First-principles data

[PBE] HfTiO4 in P2_12_12 (remark: doubtful: it includes the strain energy of another functional's geometry): total energy with respect to the P4/nbm structure = -6.950 meV/atom
[PBE] ZrTiS4 in P2_12_12: total energy with respect to the P4/nbm structure = -119.1 meV/atom
[PBEsol] HfZrO4 in P2_12_12: total energy with respect to the P4/nbm structure = 1.080 meV/atom